Simulation summary

Crystal  Symmetry  System  Theory  Remark  Result
quartz (SiO2)  #154  substitutional Ga on the Si site, most favourable atomic arrangement for each defect charge  HSE06 hybrid DFT  not checked against measurements  transition level above valence band (+1/0) 0.17 eV; pressure coefficient of the transition level's height above the valence band (+1/0) 15 meV/GPa; pressure coefficient of the transition level's depth below the conduction band (+1/0) 90 meV/GPa
amorphous InGaZnO4 (cooled at 270 K/ps)  -  Ga atom (neighbours O at 1.83, 1.84 and 1.89 Å; H at 1.65 Å; nearest metal Ga at 3.06 Å; 1.65 Å from the defect) at an O vacancy holding two H (charge 0; as two H on metals; the missing O was bonded to 1 In, 1 Ga and 2 Zn; nearest metals Ga at 1.9 Å, Zn at 2.1 Å, Zn at 3.1 Å, In at 3.3 Å and In at 3.4 Å)  HSE06 on r2SCAN geometries  such values missed their lab check; a learned potential made the glass; includes a lasting rearrangement of the glass  quadrupole coupling C_Q of ⁷¹Ga 25.8 MHz; field-gradient asymmetry η 0.48